First-principles data

Within HSE06 ΔSCF on r2SCAN geometries, a complex of N on the O site and Zr on the Al site (N_O–Zr_Al) in alpha-alumina (charge 0, atom: Al with 1 N at 1.84 Å and 5 O at 1.86 to 2.01 Å, 1.8 Å from the defect) (remark: such values missed their lab check, which had only other elements) is found to have an Al 2p core-electron binding energy shift (ΔCEBE) relative to the pristine lattice of -0.56 eV. A complex of Be on the Al site and a missing As atom (Be_Al–V_As) in zinc-blende aluminum arsenide in F-43m (charge +2, atom: Al with 3 As at 2.39 Å, 3.0 Å from the defect) was studied in HSE06 ΔSCF on r2SCAN geometries (remark: such values missed their lab check, which had only other elements; one k-point can split like atoms by about 0.3 eV), where its Al 2p core-electron binding energy shift (ΔCEBE) relative to the pristine lattice equals 1.24 eV.